Calculations on rhombohedral LuHI [R-3m, #166] with r2SCAN+rVV10 yield a first-neighbor distance r(Lu–H) of 2.11 Å and a first-neighbor distance r(Lu–I) of 3.02 Å. With r2SCAN, we obtain for triclinic AGGS [P1, #1] a first-neighbor distance r(Ge–S) of 2.18 Å, a first-neighbor distance r(Ga–S) of 2.25 Å and a first-neighbor distance r(Ag–S) of 2.55 Å. Calculations on TlHg3Se2 [C2/m] with r2SCAN+rVV10 yield a shortest Hg–Hg distance of 2.64 Å, a first-neighbor distance r(Hg–Se) of 2.70 Å and a first-neighbor distance r(Tl–Se) of 3.22 Å. Calculations on tetragonal Sc<sub>2</sub>MnAl [P4/mmm, #123] with r2SCAN yield a first-neighbor distance r(Sc–Mn) of 2.91 Å and a first-neighbor distance r(Sc–Al) of 2.95 Å. With r2SCAN+rVV10, we obtain for hexagonal CaSb [P-62m, #189] a shortest Sb–Sb distance of 2.91 Å and a first-neighbor distance r(Ca–Sb) of 3.20 Å. Calculations on KAcSnO4 [I4mm] with r2SCAN yield a first-neighbor distance r(Sn–O) of 2.01 Å, a first-neighbor distance r(Ac–O) of 2.41 Å and a first-neighbor distance r(K–O) of 2.57 Å. Calculations on tetragonal Zr<sub>9</sub>Pd<sub>11</sub> [I4/m, #87] with r2SCAN yield a first-neighbor distance r(Zr–Pd) of 2.73 Å. Calculations on rhombohedral SrAg<sub>9</sub>Sn<sub>2</sub> [R-3m, #166] with r2SCAN yield a shortest Ag–Ag distance of 2.76 Å, a first-neighbor distance r(Ag–Sn) of 3.22 Å and a first-neighbor distance r(Sr–Ag) of 3.25 Å.